DFT results

r2SCAN+rVV10 run on La2Ir2Ni in Immm, #71 finished: density of states within about 0.2 eV of the Fermi level = 0.455 states/eV per atom